Computed values

When AsSBr in Pna21 is calculated with HSE06+D3, the magnetic moment is 0.00 μ_B/atom.

We ran DFT-r2SCAN on Ba2NiSe in Cmcm (remark: the magnetic order is undecided) and found that its magnetic moment is 0.04 μ_B/atom.

We ran DFT-r2SCAN on Na3PS4 in I-43m and found that its magnetic moment is 0.00 μ_B/atom.

We ran DFT-r2SCAN on TiBeB4 in Immm and found that its magnetic moment is 0.00 μ_B/atom.

We ran DFT-r2SCAN on SrHgPb in P63mc and found that its magnetic moment is 0.00 μ_B/atom.

We ran DFT-r2SCAN on Zn3P2F2 in P-3m1 and found that its magnetic moment is 0.00 μ_B/atom.

When MgCdSn2P4 in P2221 is calculated with DFT-r2SCAN, the magnetic moment is 0.00 μ_B/atom.

When Zr2PI2 in P-3m1 is calculated with r²SCAN+rVV10, the magnetic moment is 0.00 μ_B/atom.